DFT results

With r2SCAN+U, we obtain for the CsMoO5Rb2 (112) surface (space group I4/mcm) (on: anion) an adsorption energy of H on an anion of -2.71 eV.

Calculations on the MoO3 (100) surface (space group P213) (on: anion) with r2SCAN+U yield an adsorption energy of H on an anion of -0.97 eV.

Calculations on the GdMo5O8 (011) surface (space group P21/c) with r2SCAN+U yield an adsorption energy of H on an anion of -0.57 eV.

Calculations on the (11-20) surface of TiVO3 (space group R3c) with r2SCAN+U yield an adsorption energy of H on an anion of -0.06 eV.

Calculations on the CoO4V (201) surface (space group Pnma) with r2SCAN+U yield an adsorption energy of H on an anion of -2.28 eV.

With r2SCAN+U, we obtain for the Cs3MoO5 (010) surface (space group Ibam) (on: anion) an adsorption energy of H on an anion of -2.58 eV.

Calculations on the O5V2 (001) surface (space group P4/n) with r2SCAN+U yield an adsorption energy of H on an anion of -0.60 eV.

Calculations on the (001) surface of SrV4O10 (space group P-1) with r2SCAN+U yield an adsorption energy of H on an anion of -0.65 eV.

With r2SCAN+U, we obtain for the GaO4V (110) surface (space group Cmcm) (on: anion) an adsorption energy of H on an anion of -0.49 eV.

Calculations on the CrO48Ti23 (001) surface (space group P1) (on: anion) with r2SCAN+U yield an adsorption energy of H on an anion of -1.34 eV.

With r2SCAN+U, we obtain for the (100) surface of CsCoSiO4 (space group Pna21) (on: anion) an adsorption energy of H on an anion of -1.50 eV.

Calculations on the Ge2Mn3O25P6 (0001) surface (space group R-3) (on: anion) with r2SCAN+U yield an adsorption energy of H on an anion of -3.28 eV.

Calculations on the CuIn15O24 (0001) surface (space group R-3) (on: anion) with DFT-r2SCAN yield an adsorption energy of H on an anion of -2.03 eV.

With r2SCAN+U, we obtain for the (210) surface of KMnO4 (space group Pnma) (on: anion) an adsorption energy of H on an anion of -1.33 eV.

With r2SCAN+U, we obtain for the (110) surface of K2NiO2 (space group I4/mmm) (on: anion) an adsorption energy of H on an anion of -0.38 eV.

Calculations on the Ca12Cr11O48Ta (301) surface (space group C222) (on: anion) with r2SCAN+U yield an adsorption energy of H on an anion of -2.92 eV.

With r2SCAN+U, we obtain for the Ba5O13V3 (0001) surface (space group P63/m) (on: anion) an adsorption energy of H on an anion of 0.63 eV.

With r2SCAN+U, we obtain for the MnO16SnTi6 (100) surface (space group Cmm2) (on: anion) an adsorption energy of H on an anion of -2.87 eV.

With DFT-r2SCAN, we obtain for the (100) surface of NdCuO3 (space group Pnma) (on: anion) an adsorption energy of H on an anion of -2.11 eV.

With r2SCAN+U, we obtain for the (013) surface of Y2MoO6 (space group P2/c) (on: anion) an adsorption energy of H on an anion of -1.96 eV.

With DFT-r2SCAN, we obtain for the BiCe11O24 (0001) surface (space group P-3m1) (on: anion) an adsorption energy of H on an anion of -2.25 eV.

With r2SCAN+U with 0 eV on V, we obtain for the (10-11) surface of Hf2TaV3O14 (space group R-3) (on: anion, u: V 0) an adsorption energy of H on an anion of -0.19 eV.

With r2SCAN+U, we obtain for the (001) surface of ramsdellite MnO2 (space group Pnma) (on: anion) an adsorption energy of H on an anion of -2.19 eV.

With DFT-r2SCAN, we obtain for the (011) surface of Na2BiSbO6 (space group Pnn2) an adsorption energy of H on an anion of -2.19 eV.